Calculated properties

Within DFT-r2SCAN, Ti2NbCN2 (R3m) is found to have a B0 of 297 GPa.
InV7O18 (R32) was studied in r2SCAN+U, where its B0 equals 39 GPa.